compound, space group, method, calculated band gap [eV]
tetragonal Ca2MgHgP4, I-4m2, PBEsol, 0.00